DFT results

Task: estimate the LAK on r2SCAN geometries result for an O vacancy (charge +1; the missing O was bonded to 1 Ga and 2 Zn; nearest metals Ga at 1.9 Å, Zn at 2.1 Å, Zn at 2.5 Å, Zn at 3.2 Å and Ga at 3.3 Å) in In-Ga-Zn oxide (amorphous, 1:1:2 metal atomic ratio) (remark: not checked against measurements; a learned potential made the glass; this form is never the stable one in HSE06).
Answer: standard deviation of the full EPR spectrum due to In, Ga and H hyperfine splittings 78.0 mT, root-mean-square width of the entire electron spin resonance spectrum arising from indium, gallium and hydrogen hyperfine interactions (neglecting the nucleus that broadens it most) 7.4 mT and normalized participation ratio of the spin density (~160-atom cell) 0.039

Q: What does rev-vdW-DF2//r2SCAN+rVV10 give for BMe3 adsorbed on fluorinated α-Al2O3(0001), with 15.3 bridging F per nm² (coverage 0.73 per nm², intact) (remark: not checked against measurements)?
A: The adsorbate binding energy Eb (more negative = stronger binding) is -0.28 eV.

Q: What does rev-vdW-DF2 give for an ordered monolayer of the alkyne C14H26 (Si-H* + R-C≡CH → Si-CH=CHR*, R = dodecyl) on Si(111) surface whose outermost atoms are each bonded to one terminal H (5.21 molecules per nm², 2 per cell)?
A: The number of gauche dihedrals in the tail chains is 0 per cell, the mean number of surface anchoring bonds is 1 per molecule and the average distance from the adsorbate's C to the surface Si atoms it is bonded to is 1.89 Å.

Task: estimate the RPBE//rev-vdW-DF2 result for atomic F adsorbed on Al-terminated RuAl(100) precovered with 9.3 Al per nm² (1.07 nm² cell) (remark: the same calculation in rev-vdW-DF2 missed its lab check on clean surfaces).
Answer: adsorption energy ΔE_ads (exothermic negative) -5.14 eV and change in adsorbate binding energy from the clean surface (positive = weakened, negative = strengthened) 0.42 eV

Task: estimate the ωB97M-V//ωB97X-D3(BJ) result for gaseous YCl3(OMe2) (name: trichloro(dimethyl ether)yttrium).
Answer: proportion of Cl 3p character in the vertically ionised molecular orbital 99 % and r.m.s. radius of the orbital that loses an electron on vertical ionisation 2.6 Å

Task: estimate the r²SCAN result for As-doped wurtzite Al0.75Sc0.25N (8.33% anion substitution) (stress-free, one quasi-random Al36Sc12N44As4 cell).
Answer: static dielectric constant perpendicular to c at fixed strain 10.43 and ε33^S (static) 14.66

Task: estimate the HSE06 on r2SCAN geometries result for a Ga atom (bonded to 4 O; 3.09 Å from the defect) at interstitial H (charge -1; as H on metal; nearest metals Zn at 1.7 Å, Ga at 1.7 Å, Zn at 2.3 Å, Zn at 2.7 Å and Ga at 3.1 Å) in In-Ga-Zn oxide (amorphous, 4:1:1 metal atomic ratio) (remark: such values missed their lab check; a learned potential made the glass; usually not the lowest form at this charge).
Answer: NQCC C_Q for Ga-71 14.8 MHz

Task: estimate the optB88-vdW on rev-vdW-DF2 geometries result for an ordered monolayer of the aminosilane C8H21NSi (O-H* + R-SiMe2(NMe2) → O-SiMe2R* + HNMe2, R = butyl) on OH-terminated α-cristobalite SiO2(101) (single silanols, 4.9 nm⁻²) (2.45 molecules per nm², 2 per cell) (remark: this kind of calculation missed its lab check; such changes were mostly too negative).
Answer: work function change upon coating (vacuum level shift, no band bending) -0.75 eV

Task: estimate the r2SCAN+rVV10 result for the reaction Zr(NMe2)4 → C8H23N4Zr* + H* (by C-H scission, on the surface's metal atoms; Zr(NMe2)4 = tetrakis(dimethylamido)zirconium) on bare TiN(100) surface (1.16 nm² cell) (remark: not checked against measurements).
Answer: ΔE_rxn (separated reactants → adsorbed products) -3.23 eV

Q: What does PBEsol (partly with r2SCAN force constants) + T-matrix and Boltzmann transport give for Au on Si's site in 4H-SiC (P63mc) (4H polytype, hexagonal (h) Si site, charge -1, 2 unpaired electrons, no free-carrier scattering, 1e20 defects/cm³, averaged over directions) (remark: the same calculation in r2SCAN missed its lab check on dopants that give free carriers; the defect's scattering is probably a little low; leaves out scattering by the defect's spin or reorientation; from a small supercell, whose images affect the defect strongly; rough, as its distortion may be an artifact of one k-point; the force constants are rough; sensitive to a small gap between the defect's levels)?
A: The 200 K lattice thermal conductivity is 119 W/m-K, the 400 K lattice thermal conductivity is 81.0 W/m-K and the 600 K lattice thermal conductivity is 63.4 W/m-K.

Q: What does LC-ωPBE-D3(BJ)/SMD//B3LYP-D4 give for the aqueous cleavage of the Si-Si bond of Si(SiH3)(SnH3)(OH)-SiH3 (a cluster model of SiGeSn) by F⁻ (3 further explicit waters, etchant at 1 mol/L, an alternative to the lowest path found, associative path) (remark: this method missed its lab check)?
A: The effective activation Gibbs energy at 25 °C (maximum rise above the lowest preceding minimum, reactants included) is 95.9 kJ mol⁻¹.

Task: estimate the r²SCAN result for Ga-doped tetragonal (P42/nmc) ZrO2 with Ga on 6.25% of cation sites and compensating vacancies on 1.56% of O sites (clamped to the polar phase's (111) plane at +1% biaxial strain, in its own lowest orientation, one quasi-random Zr30Ga2O63 cell) (remark: not checked against measurements).
Answer: pseudocubic short-axis length 5.097 Å, bpc (apc ≤ bpc ≤ cpc) 5.099 Å and longest pseudocubic axis 5.243 Å

Q: What does RPBE on r2SCAN+rVV10 geometries give for one antimony atom on an unsupported 1H-phase MoTe2 monolayer with one tellurium vacancy on the upper side (remark: the same calculation in r2SCAN+rVV10 missed its lab check)?
A: The E_sheet + E_free atom − E_sheet+atom at the most stable site is 3.12 eV, the ETS − E_free atom for penetration through the sheet is 2.09 eV, the energy at the most stable site relative to an adatom on the pristine sheet is -3.14 eV and the transition-state energy of through-layer migration, adatom on the pristine layer as reference is 2.07 eV.

Task: estimate the harmonic transition-state theory on r2SCAN+rVV10//rev-vdW-DF2 result for Al(CH3CH(CH2)CH3)3Cl* → Al(CH3CH(CH2)CH3)2Cl* + CH3CH(CH2)CH3* on the Al/Rh-terminated RhAl(110) surface (remark: the same calculation in rev-vdW-DF2 missed its lab check on barriers).
Answer: base-10 logarithm of the forward reaction rate constant in s⁻¹ at 200 °C 8.5, base-10 logarithm of the forward reaction rate constant in s⁻¹ at 300 °C 9.3 and base-10 logarithm of the forward reaction rate constant in s⁻¹ at 400 °C 9.9

Q: What does rev-vdW-DF2 give for solid Ru(C6H4F3S)(C5H5) (molecular crystal, space group P-1, 2 formula units per primitive cell) (remark: this method missed its lab check on differences between like compounds; probably too high, as the crystal has no thermal expansion or disorder)?
A: The solid-to-vapor entropy change at 1 bar and 298 K is 210 J/(mol K).

Q: What does TASK give for NbRh3 (Pm-3m) (remark: not checked against measurements)?
A: The ρ₀λ figure of merit in the constant-mean-free-path approximation is 9.01 ×10⁻¹⁶ Ω m².

Q: What does binary-encounter-Bethe (BEB) theory on Hartree-Fock orbitals with an ωB97M-V threshold give for gaseous AlI2 (name: aluminium diiodide) (remark: not checked against measurements)?
A: The electron-impact ionisation rate coefficient for Maxwellian electrons at kT = 2 eV is 9.2e-16 m³/s, the electron-impact ionisation rate coefficient for Maxwellian electrons at kT = 3 eV is 6.1e-15 m³/s, the electron-impact ionisation rate coefficient for Maxwellian electrons at kT = 5 eV is 3.2e-14 m³/s and the electron-impact ionisation rate coefficient for Maxwellian electrons at kT = 10 eV is 1.3e-13 m³/s.

Q: What does B3LYP-D4/C-PCM give for the second intermediate in the aqueous cleavage of the In-Sb bond of InCl2(H2O)-SbH2 (a cluster model of InSb) by HF (3 further explicit waters, etchant at 1 mol/L, a path on which the metal first binds the new group; at this point: with the bond whole and a new group other than water on the metal)?
A: The indium–antimony separation along the bond to the leaving group is 2.960 Å, the new In–F bond length is 2.099 Å and the new bond–leaving group bond angle is 166 °.

Q: What does RPBE//rev-vdW-DF2 give for the decomposition SiF4* → SiF3* + F* over Si-terminated PtSi(011), indexed with b < a < c (remark: the reactant is unbound in this method, so this means little)?
A: The barrier height from the adsorbed reactant to the transition state is 1.05 eV.

Q: What does PBEsol + Landauer transport give for the C-doped (11-22)[1-100] symmetric tilt grain boundary in hcp Ru (interstitial, 4.23 solute atoms per nm²) (remark: the same calculation in r2SCAN missed its lab check on pure metals' clean boundaries; may not be converged)?
A: The ΔRA relative to the clean boundary is 0.021 fΩ m², the AR is 0.414 fΩ m², the mean electron reflectivity is 40.9 % and the G/A (Landauer) is 0.9863 ×10¹⁵ S/m².

Task: estimate the r2SCAN-D4//ωB97X-D3(BJ) result for the reactant complex of the gas-phase reaction Si(CH3)3(N(CH3)2) + SiF(OH)(OSiH3)2 → Si(CH3)3(OSiF(OSiH3)2) + HN(CH3)2 (singlet; second reactant: a molecular model of a silanol beside a fluoride; surface modeled: silica) (remark: not checked against measurements).
Answer: enthalpy minus the summed enthalpies of the isolated reactants, all at 298 K -53.9 kJ mol⁻¹

Task: estimate the harmonic transition-state theory on r2SCAN+rVV10//rev-vdW-DF2 result for IrO(chd)* dissociation to IrO* + chd* on the (111) surface of iridium (chd: 1,3-cyclohexadiene) (remark: the same calculation in rev-vdW-DF2 missed its lab check on barriers).
Answer: base-10 logarithm of the forward reaction rate constant in s⁻¹ at 200 °C -4.3, base-10 logarithm of the forward reaction rate constant in s⁻¹ at 300 °C -1.4, base-10 logarithm of the forward reaction rate constant in s⁻¹ at 400 °C 0.6 and log10 of the site-normalized backward rate constant in s⁻¹ at unit coverages, 300 °C -6.8

Q: What does optB88-vdW//r2SCAN+rVV10 give for the reaction O-H* + Ru(EtCp)2 → O-Ru(EtCp)* + EtCpH (Ru(EtCp)2 = bis(ethylcyclopentadienyl)ruthenium) at a full inhibitor layer of (dimethylamino)trimethylsilane (bound by SiMe3(NMe2) + H* → SiC3H9* + C2H7N; 3.0 per nm²) on hydroxylated monoclinic ZrO2(-111), with 4.5 bridging OH per nm² (1.33 nm² cell) (remark: not checked against measurements; from a constrained structure, not a true saddle)?
A: The ETS relative to the separated reactants is 5.13 eV, the activation barrier from the adsorbed state is 5.89 eV and the shift of the transition-state energy by the inhibitor, inhibited less uninhibited surface, each at its best site is 4.60 eV.

Task: estimate the B3LYP-D4/C-PCM result for the third intermediate in the aqueous oxidation of the In-P bond of In(OH)2(H2O)-PH2 (a cluster model of InP) by H2O2 with H3O⁺ (3 further explicit waters, etchant at 1 mol/L, its parts already together, multistep oxidation; at this point: with the bond whole and a new group other than water on the metal after the oxidant has split).
Answer: indium–phosphorus separation along the bond to the leaving group 2.632 Å

Task: estimate the PBE0-D3(BJ)//ωB97X-D3(BJ) result for the gas-phase ion-pair formation e⁻ + Hf(EtCp)(NMe2) → Hf(EtCp)⁺ + NMe2⁻ + e⁻ (remark: not checked against measurements; a ground state's spin is unsure).
Answer: thermochemical threshold Eth(0 K) 9.13 eV

Task: estimate the r²SCAN result for the fcc Rh(111) / 1 atomic plane of hcp Ti(0001) / fcc Rh(111) junction (listed from the bottom up, matched at 16:13:16 surface cells, strained by up to 1%, each crystal's close-packed rows turned from the last one's by 14° then 14°, the two leads twinned) (remark: an idealized interface).
Answer: interplanar spacing across the interface between the lower Rh and the Ti 2.06 Å and min. interfacial d(Rh-Ti) (bottom Rh to Ti layer) 2.30 Å

Q: What does ωB97M-V//r2SCAN+rVV10 give for SiH2I2 on NH2/NH-covered amorphous Si3N4 (4.3 and 4.3 per nm², respectively) (coverage 0.86 per nm², intact) (remark: not checked against measurements; partly dissociated, with a bond stretched by over 18%; one small patch, and a learned potential made the glass; the surface is metastable, as it has a lower form)?
A: The adsorbate binding energy Eb (more negative = stronger binding) is -1.13 eV.

Task: estimate the rev-vdW-DF2 result for H2S adsorbed on bare NiAl(110) (coverage 1.08 per nm², intact).
Answer: shortest interfacial S-Ni bond, adsorbate S to substrate Ni 2.30 Å

Task: estimate the r2SCAN ΔSCF on r2SCAN+rVV10 geometries result for an O atom (bonded to H and C, and to Rh of the surface) of intact adsorbed CF3COOH on Rh(111) (clean surface) (coverage 1.01 per nm²) (remark: not checked against measurements).
Answer: oxygen 1s binding energy plus the work function of the adsorbate-free surface, relative to the 1s binding energy of oxygen bonded to hydrogen and carbon in CF3COOH vapor -3.87 eV, initial-state part of the O 1s shift (relative to O bonded to H and C in gaseous CF3COOH, after adding the adsorbate-free surface's work function) -0.26 eV and final-state (screening) part of the O 1s shift (relative to O bonded to H and C in gaseous CF3COOH, after adding the adsorbate-free surface's work function) -3.61 eV

Task: estimate the r²SCAN result for glide on (111) with slip vector 1/2[1-10] in TiAl (P4/mmm) (under 3% compressive strain along the plane's normal, counting the work against that constant stress) (remark: not checked against measurements; a lower, probably false magnetic state was set aside).
Answer: γus (normal relaxation only) 1203 mJ/m² and normalised shear displacement at the peak of the γ-line, out-of-plane relaxation only 0.5

Q: What does RPBE ΔSCF on r2SCAN+rVV10 geometries give for a C atom (bonded to 2 C, and to 3 Mo of the surface; one of 2 alike) of intact adsorbed 3-hexyne on Mo(110), with half a layer of O in threefold hollows (2×1) (coverage 0.89 per nm²) (remark: not checked against measurements; a bond of the surface opens)?
A: The core-level C 1s binding-energy shift (relative to C bonded to 2 C in gaseous hexyne, after adding the adsorbate-free surface's work function) is -1.15 eV.

Q: What does DD-PBE0 on HSE06 geometries give for a vacancy–vacancy defect pair (VO–VO) in hexagonal La2O3 (charge -2, spin 1, on the O site with 6 La at a mean 2.73 Å and the O site with 4 La at a mean 2.39 Å, about Cs symmetry, nucleus: La with 6 O at 2.38 to 2.85 Å, 3.69 Å from the atom with the most spin)?
A: The net spin within the atom's Voronoi cell is 0.084 electrons.